{"compound": "cubic Sr-Pb compound Sr₂Pb", "space_group": "Fm3̄m, cubic", "method": "PET-OMAD-S (machine-learned potential)", "E_form [eV atom⁻¹]": -0.52}
{"compound": "KNaAu2Se2", "space_group": "Amm2", "method": "r2SCAN+D3(BJ)", "E_form [eV atom⁻¹]": -0.74}
{"compound": "monoclinic cesium sodium lithium fluoride Cs₂Na₃LiF₆", "space_group": "C2, monoclinic", "method": "HSE", "remark": "doubtful: it includes the strain energy of another functional's geometry", "E_form [eV atom⁻¹]": -2.78}
{"compound": "orthorhombic ordered Na₀.₅Li₀.₅CuS", "space_group": "Imm2, orthorhombic", "method": "r²SCAN", "E_form [eV atom⁻¹]": -0.80}